Computed values

h-BN, Mg replacing B complexed with a N monovacancy, at the measured lattice, charge -1, spin 1/2, about Cs symmetry, nucleus: Mg with 3 N at 1.91 to 2.34 Å, part of the defect, 2.36 Å from the atom with the most spin / DFT-HSE06 (remark: the isotropic part lacks core polarization) / smallest-magnitude principal value of the ²⁵Mg hyperfine tensor -28.2 MHz / ²⁵Mg A-tensor eigenvalue ranked second by absolute value -28.4 MHz / largest-magnitude principal value of the ²⁵Mg hyperfine tensor -33.5 MHz
MgO (magnesium oxide), Ga replacing Mg complexed with Li replacing Mg, charge -1, spin 1/2, about C2v symmetry, nucleus: Mg with 6 O at 2.02 to 2.11 Å, 4.36 Å from the atom with the most spin, mean of 2 alike / DFT-HSE06 (remark: this charge is never the stable one; the isotropic part lacks core polarization) / smallest-magnitude principal value of the ²⁵Mg hyperfine tensor -7.28 MHz / ²⁵Mg A-tensor eigenvalue ranked second by absolute value -7.28 MHz / largest-magnitude principal value of the ²⁵Mg hyperfine tensor -8.30 MHz
corundum (Al2O3), C replacing O complexed with Mg replacing Al, charge 0, spin 1/2, about C1 symmetry, nucleus: Mg with 5 O at 1.94 to 2.17 Å, part of the defect, 2.44 Å from the atom with the most spin / DFT-HSE06 (remark: the isotropic part lacks core polarization) / smallest-magnitude principal value of the ²⁵Mg hyperfine tensor -0.96 MHz / ²⁵Mg A-tensor eigenvalue ranked second by absolute value -0.98 MHz / largest-magnitude principal value of the ²⁵Mg hyperfine tensor -3.86 MHz